| Formula | Symmetry | Theory | Result |
|---|---|---|---|
| V₂WMn | F4̄3m | DFT (r2SCAN) | shortest V–Mn bond length 2.59 Å; V–V nearest-neighbor distance 2.59 Å; shortest V–W bond length 2.59 Å |
| Sr₅V₂N₆ | C2/c | DFT (r2SCAN) | C44 44.2 GPa; C55 43.0 GPa; C66 38.4 GPa; C15 -2.9 GPa; C25 0.0 GPa; C35 -21.4 GPa |
| KInAs₂O₇ | P1̄ | DFT (r2SCAN) | shortest As–O bond length 1.66 Å; shortest In–O bond length 2.11 Å; shortest K–O bond length 2.69 Å |
| PaVO₅ | C2/c | DFT (r2SCAN) | mean Bader charge on protactinium atoms 3.08 e; mean Bader charge on vanadium atoms 2.30 e; mean Bader charge on oxygen atoms -1.08 e |